BeAlSiO4(OH) [#14] by r2SCAN0 -> formation energy from the elements -2.85 eV/atom [experimental value: formation enthalpy -2533 kJ/mol, or -2.9169 eV/atom (euclase, 298 K)]
zinc-blende ZnSe by DFT-LDA -> elastic constant C33 97.2 GPa, elastic constant C44 42.9 GPa, elastic constant C66 42.9 GPa [experimental value: C44 40.6 GPa (298 K)]